## YLu$_{2}$Au$_{5}$ in Amm2
PET-OMAD-S (machine-learned potential) results
elastic-constant Debye temperature T$_{D}$: 204.7 K

## ZrNiZn$_{3}$ in P2$_{1}$/m
DFT (PBEsol) results
elastic-constant Debye temperature T$_{D}$: 328.2 K

## MnCoSi$_{2}$ in C2/m
DFT (PBEsol) results
elastic-constant Debye temperature T$_{D}$: 641.3 K

## Pd2Pt3Te in C2/m
DFT (PBEsol) results
elastic-constant Debye temperature T$_{D}$: 187.3 K

## Ta3WRu2 in Imma
DFT (PBEsol) results
elastic-constant Debye temperature T$_{D}$: 341.3 K

## SrAuP in Immm
DFT (PBEsol) results
elastic-constant Debye temperature T$_{D}$: 265.4 K

## V$_{9}$W$_{2}$ in C2/m
PET-OMat-S (machine-learned potential) results
elastic-constant Debye temperature T$_{D}$: 251.0 K

## Ba4PI5 in C2/m
DFT (PBEsol) results
elastic-constant Debye temperature T$_{D}$: 117.1 K

## Mg5Rh6Sn in Cmmm
DFT (PBEsol) results
elastic-constant Debye temperature T$_{D}$: 413.7 K

## Ba$_{3}$Cu$_{4}$Sb$_{4}$ in C2/m
DFT (PBEsol) results
elastic-constant Debye temperature T$_{D}$: 237.7 K

## La2Ir2ZnPd in C2/m
PET-OMAD-S (machine-learned potential) results
elastic-constant Debye temperature T$_{D}$: 225.7 K

## MgPb$_{2}$S$_{3}$ in Immm
DFT (PBEsol) results
elastic-constant Debye temperature T$_{D}$: 254.6 K

## La$_{8}$PdSn$_{2}$ in C2/m
DFT (PBEsol) results
elastic-constant Debye temperature T$_{D}$: 145.0 K

## Cu$_{3}$AgBi$_{2}$O$_{6}$ in P2$_{1}$/c
DFT (PBEsol) results
elastic-constant Debye temperature T$_{D}$: 231.1 K

## SiGe$_{2}$ in C222$_{1}$
Tersoff (force field) results
elastic-constant Debye temperature T$_{D}$: 274.9 K

## Ba$_{2}$SrMg in P4/mmm
DFT (PBEsol) results
elastic-constant Debye temperature T$_{D}$: 141.7 K